First-principles data

YPtSi (Pnma), Hf on the Y site, site fraction 1/8 by optB88-vdW -> mean density of states in a window of roughly ±0.4 eV centred on EF 0.394 states/eV per atom